Computed values

compound  system  functional  remark  result
thermal ALD of Ir on Ir(111) using Ir(C2H4)2(acac) and O3  doses: 10 Pa for 2 s then 100 Pa for 10 s, with 5 s purges, acac: acetylacetonate  a mean-field microkinetic model on RPBE//rev-vdW-DF2 (worse than guessing on published processes)  this model missed its lab check; the model has no sink for the precursor's carbon, so any that stays limits growth; saturation is unsure, as dense layers rebuild the surface; etching; that may be false, as this functional puts deposition too far uphill; etching may be this functional's error  net per-cycle Ir growth at 100 °C -1.6 atoms/nm²; net per-cycle Ir growth at 200 °C -5.8e+06 atoms/nm²; net per-cycle Ir growth at 300 °C -5.3e+06 atoms/nm²; net per-cycle Ir growth at 400 °C -4.9e+06 atoms/nm²
thermal ALD of IrSi on Si-terminated IrSi(011) (axes b < a < c) from Ir(acac)3, then SiH2Cl2  doses: 10 Pa for 2 s then 100 Pa for 10 s, with 5 s purges, acac: acetylacetonate  a mean-field microkinetic model on optB88-vdW//rev-vdW-DF2 (worse than guessing on published processes)  this model missed its lab check; growth from the precursor alone may be false; the model has no sink for the precursor's carbon, so any that stays limits growth; some by-products' volatility is assumed; no growth of IrSi, with solid SiO2 favoured; that may be false, as this functional puts deposition too far uphill; not yet steady  net per-cycle Ir growth at 200 °C 0.00 atoms/nm²; net per-cycle Si growth at 200 °C 0.00 atoms/nm²